Simulation summary

formula & symmetry & system & method & result \\
\hline
Au$_8$In$_2$SnPbSb$_4$ & Cmmm, no. 65 & - & r²SCAN+SOC & near-Fermi-level density of states (DOS, window half-width ≈ 0.4 eV) 0.409 states/eV per atom \\
In$_6$N$_2$P$_3$Sb & Pm, no. 6 & +1% equibiaxial strain in (010) & DFT-PBEsol & near-Fermi-level density of states (DOS, window half-width ≈ 0.4 eV) 0.121 states/eV per atom; strain energy per atom 1.868 meV/atom; mean in-plane stress (negative in compression) 1.381 GPa \\
AgGe$_2$Te$_3$ & C2/m, no. 12 & Immm ordered phase & DFT-PBEsol & near-Fermi-level density of states (DOS, window half-width ≈ 0.4 eV) 0.403 states/eV per atom \\
Y$_2$Ag$_2$MgGa$_2$ & P1, no. 1 & P1 ordered phase & DFT (LDA) & near-Fermi-level density of states (DOS, window half-width ≈ 0.4 eV) 0.599 states/eV per atom \\
CuPdAu$_2$In & P3m1, no. 156 & - & DFT-HSE06 & near-Fermi-level density of states (DOS, window half-width ≈ 0.4 eV) 0.291 states/eV per atom \\
Cr$_3$Hf$_2$Ta$_3$C$_8$ & P2/m, no. 10 & +4.5% uniaxial strain parallel to [001] & HISS & near-Fermi-level density of states (DOS, window half-width ≈ 0.4 eV) 0.154 states/eV per atom; spin polarization P close to the Fermi level 34.26 %; largest local magnetic moment (spin contribution) 2.588 μ_B \\
MoNbS4 & Pmma & - & DFT (LDA) & near-Fermi-level density of states (DOS, window half-width ≈ 0.4 eV) 0.539 states/eV per atom \\
Cd$_2$In$_3$MnS$_8$ & R-3m, no. 166 & - & DFT-r2SCAN & near-Fermi-level density of states (DOS, window half-width ≈ 0.4 eV) 0.145 states/eV per atom; spin polarization P close to the Fermi level 99.58 %; largest local magnetic moment (spin contribution) 3.968 μ_B \\